Simulation summary

Q: What does r2SCAN+rVV10 give for Zr4C3N [Pm-3m, cubic]?
A: The density of electronic states g(E) within roughly 0.2 eV on either side of the Fermi level is 0.177 states/eV per atom.

Q: What does r2SCAN give for NbZrC2 [P4/mmm]?
A: The density of electronic states g(E) within roughly 0.2 eV on either side of the Fermi level is 0.297 states/eV per atom.

Task: estimate the PBE result for PdPtTe2Se2 [Pm, monoclinic] (-1.2% uniaxial strain along [010]).
Answer: density of electronic states g(E) within roughly 0.2 eV on either side of the Fermi level 0.424 states/eV per atom

Task: estimate the PBEsol result for Sn2CuCoNb2 [P3m1, trigonal] (+4.5% uniaxial strain along [1-100]).
Answer: density of electronic states g(E) within roughly 0.2 eV on either side of the Fermi level 0.824 states/eV per atom, strain energy Es 10.06 meV/atom and axial stress under uniaxial loading (tensile positive) 2.799 GPa